Computed values

compound	symmetry	functional	volume [Å³ per atom]
La6ZnIn	P4/mmm	r2SCAN+rVV10	30.8
orthorhombic HgIBr	Cmc21, orthorhombic	r2SCAN+rVV10	35.7
tetragonal K2Zr2CBi2	I4/mmm, tetragonal	r2SCAN	28.1
cubic LiScPdSn	F-43m, cubic	r2SCAN+rVV10	16.9